Relaxed structures from a DFT study of the reaction AlCH3(g) + H* → AlH(CH3)* (insertion in a surface bond) at a surface N atom on H-covered GaN(000-1)

They can include metastable forms and reference structures, such as a clean host or a free molecule. Learned potentials proposed many of the starting structures, and made any amorphous part.

A slab (AlCGa48H30N51), relaxed in r2SCAN+rVV10 with the first 45 atoms held:
131
Lattice="11.0051 0 0 -5.5026 9.5307 0 0 0 27.5" pbc="T T F"
H 0.884 0.057 6
H 2.359 0.795 6
H 7.762 2.325 6
H 6.386 3.234 6
H 7.861 3.972 6
H 2.26 5.502 6
H 0.884 6.411 6
H 2.359 7.149 6
H -3.243 8.679 6
N 1.834 0 6.337
N 7.337 3.177 6.337
N 1.834 6.354 6.337
H 7.337 0 6.707
H -0.917 1.588 6.707
H 4.586 1.588 6.707
H 1.834 3.177 6.707
H -0.917 4.765 6.707
H 4.585 4.765 6.707
H -3.668 6.354 6.707
H -0.917 7.942 6.707
H 4.585 7.942 6.707
Ga 1.834 0 8.277
Ga 7.337 0 8.277
Ga -0.917 1.588 8.277
Ga 4.586 1.588 8.277
Ga 1.834 3.177 8.277
Ga 7.337 3.177 8.277
Ga -0.917 4.765 8.277
Ga 4.585 4.765 8.277
Ga -3.668 6.354 8.277
Ga 1.834 6.354 8.277
Ga -0.917 7.942 8.277
Ga 4.585 7.942 8.277
N 3.668 0 8.915
N 9.171 0 8.915
N 0.917 1.588 8.915
N 6.42 1.588 8.915
N -1.834 3.177 8.915
N 3.668 3.177 8.915
N 0.917 4.765 8.915
N 6.42 4.765 8.915
N -1.834 6.354 8.915
N 3.668 6.354 8.915
N -4.585 7.942 8.915
N 0.917 7.942 8.915
Ga 9.171 0 10.849
Ga 3.668 3.177 10.849
Ga -1.834 6.354 10.849
Ga 3.663 0.001 10.864
Ga 0.92 1.584 10.864
Ga 6.422 1.593 10.864
Ga 9.165 3.176 10.864
Ga 0.918 4.767 10.861
Ga 6.423 4.761 10.864
Ga 3.666 6.354 10.862
Ga -4.582 7.947 10.864
Ga 0.918 7.94 10.86
N 1.834 0 11.519
N -0.917 1.588 11.5
N 4.585 1.589 11.502
N 1.833 3.178 11.504
N 7.336 3.177 11.517
N -0.916 4.766 11.504
N 4.585 4.766 11.504
N -3.668 6.354 11.502
N 1.833 6.354 11.51
N -0.915 7.943 11.505
N 4.585 7.941 11.504
N 1.833 9.529 11.505
Ga 7.331 0.004 13.444
Ga -0.911 1.598 13.442
Ga 4.591 1.58 13.444
Ga 1.828 3.174 13.444
Ga -0.917 4.758 13.444
Ga 4.591 4.769 13.445
Ga 1.834 6.352 13.449
Ga 7.325 6.355 13.444
Ga -0.917 7.949 13.444
Ga 4.593 7.939 13.445
Ga 1.834 -0.001 13.472
Ga 7.335 3.177 13.47
N 3.68 -0.001 14.1
N 9.171 0.003 14.093
N 0.913 1.599 14.1
N 6.414 1.579 14.1
N -1.825 3.177 14.095
N 3.668 3.176 14.098
N 0.918 4.766 14.105
N 6.414 4.774 14.099
N -1.835 6.355 14.095
N 3.665 6.354 14.097
N 0.919 7.939 14.107
N 6.415 7.935 14.102
Ga 9.177 0.004 16.015
Ga 3.672 3.176 16.019
Ga 0.923 4.8 16.043
Ga -1.843 6.353 16.016
Ga 3.644 6.362 16.034
Ga 0.934 7.912 16.04
Ga 3.594 0.005 16.058
Ga 0.951 1.522 16.06
Ga 6.454 1.657 16.061
Ga 9.093 3.172 16.054
Ga 6.459 4.703 16.062
Ga -4.547 8.009 16.068
N 7.335 0 16.634
N -0.916 1.594 16.639
N 4.586 1.587 16.642
N 1.83 3.183 16.642
N -0.925 4.762 16.624
N 4.587 4.769 16.626
N 7.334 6.355 16.643
N -0.916 7.943 16.638
N 4.589 7.947 16.621
N 1.838 0.004 16.682
N 7.336 3.177 16.68
N 1.838 6.35 16.734
H -0.932 4.779 17.644
H 4.559 4.806 17.649
H 4.518 7.91 17.644
H 4.578 1.605 17.662
H 10.075 1.573 17.659
H 1.844 3.174 17.663
H -3.657 6.352 17.663
H -0.93 7.928 17.659
H 1.872 9.517 17.655
Al 2.122 6.441 18.675
H -0.515 6.195 19.119
H 0.314 4.641 19.299
C 0.413 5.724 19.475
H 0.423 5.843 20.562

A slab (AlCGa48H30N51), relaxed in r2SCAN+rVV10 with the first 45 atoms held:
131
Lattice="11.0051 0 0 -5.5026 9.5307 0 0 0 27.5" pbc="T T F"
H 0.884 0.057 6
H 2.359 0.795 6
H 7.762 2.325 6
H 6.386 3.234 6
H 7.861 3.972 6
H 2.26 5.502 6
H 0.884 6.411 6
H 2.359 7.149 6
H -3.243 8.679 6
N 1.834 0 6.337
N 7.337 3.177 6.337
N 1.834 6.354 6.337
H 7.337 0 6.707
H -0.917 1.588 6.707
H 4.586 1.588 6.707
H 1.834 3.177 6.707
H -0.917 4.765 6.707
H 4.585 4.765 6.707
H -3.668 6.354 6.707
H -0.917 7.942 6.707
H 4.585 7.942 6.707
Ga 1.834 0 8.277
Ga 7.337 0 8.277
Ga -0.917 1.588 8.277
Ga 4.586 1.588 8.277
Ga 1.834 3.177 8.277
Ga 7.337 3.177 8.277
Ga -0.917 4.765 8.277
Ga 4.585 4.765 8.277
Ga -3.668 6.354 8.277
Ga 1.834 6.354 8.277
Ga -0.917 7.942 8.277
Ga 4.585 7.942 8.277
N 3.668 0 8.915
N 9.171 0 8.915
N 0.917 1.588 8.915
N 6.42 1.588 8.915
N -1.834 3.177 8.915
N 3.668 3.177 8.915
N 0.917 4.765 8.915
N 6.42 4.765 8.915
N -1.834 6.354 8.915
N 3.668 6.354 8.915
N -4.585 7.942 8.915
N 0.917 7.942 8.915
Ga 9.171 0 10.849
Ga 3.668 3.177 10.85
Ga -1.834 6.354 10.849
Ga 3.663 0 10.864
Ga 0.92 1.583 10.864
Ga 6.422 1.593 10.864
Ga 9.166 3.176 10.864
Ga 0.918 4.768 10.861
Ga 6.423 4.761 10.864
Ga 3.665 6.354 10.861
Ga -4.582 7.947 10.864
Ga 0.918 7.94 10.861
N 1.834 -0.001 11.519
N -0.917 1.588 11.502
N 4.585 1.588 11.5
N 1.833 3.178 11.504
N 7.337 3.177 11.517
N -0.916 4.766 11.504
N 4.585 4.767 11.504
N -3.668 6.354 11.503
N 1.834 6.355 11.511
N -0.916 7.942 11.504
N 4.585 7.94 11.505
N 1.834 9.529 11.504
Ga 7.33 0.004 13.444
Ga -0.909 1.598 13.444
Ga 4.591 1.578 13.441
Ga 1.828 3.172 13.445
Ga -0.916 4.759 13.444
Ga 4.592 4.768 13.445
Ga 1.832 6.356 13.449
Ga 7.326 6.353 13.444
Ga -0.917 7.95 13.445
Ga 4.591 7.938 13.444
Ga 1.833 0 13.472
Ga 7.337 3.178 13.469
N 9.173 0 14.095
N 0.913 1.596 14.102
N 6.415 1.581 14.095
N -1.823 3.178 14.098
N 3.671 3.175 14.091
N 0.919 4.769 14.099
N 6.414 4.775 14.1
N -1.835 6.354 14.098
N 3.664 6.354 14.107
N 0.916 7.942 14.105
N 6.412 7.932 14.1
N -1.824 9.529 14.101
Ga 9.175 0.007 16.015
Ga 3.67 3.169 16.013
Ga 0.94 4.782 16.035
Ga 3.634 6.349 16.04
Ga -1.838 6.351 16.019
Ga 0.941 7.92 16.045
Ga 3.593 0.003 16.061
Ga 0.956 1.521 16.068
Ga 6.455 1.659 16.055
Ga 9.098 3.173 16.059
Ga 6.461 4.7 16.062
Ga -4.545 8.004 16.059
N 7.338 0.009 16.624
N -0.914 1.59 16.642
N 4.59 1.584 16.639
N 1.837 3.169 16.62
N -0.913 4.763 16.63
N 4.588 4.764 16.63
N 7.335 6.353 16.642
N -0.912 7.942 16.641
N 4.583 7.939 16.641
N 7.339 3.177 16.68
N 1.828 6.355 16.734
N -3.667 9.524 16.683
H 7.349 0.007 17.643
H 1.852 3.25 17.644
H 4.578 1.609 17.659
H 10.081 1.58 17.662
H 4.54 4.743 17.651
H -0.883 4.761 17.653
H -3.653 6.352 17.662
H -0.922 7.936 17.662
H 4.581 7.957 17.661
Al 1.835 6.062 18.675
H 0.86 8.507 19.177
H 2.63 8.509 19.246
C 1.735 7.911 19.477
H 1.694 7.845 20.569
